Calculated properties

PBEsol gives tetragonal TaLiNaCsS₄ (space group I-4) a volume of 27 Å³/atom. Hartree-Fock+SOC predicts that rhombohedral Pb₃SrS₄ (space group R-3m) (+1% uniaxial strain along [1-100]) has a volume of 30 Å³/atom. PBEsol predicts that cubic CmNi₂ (space group Fd-3m) has a volume of 15 Å³/atom. PBEsol predicts that CdSiS3 (space group R-3) has a volume of 19 Å³/atom.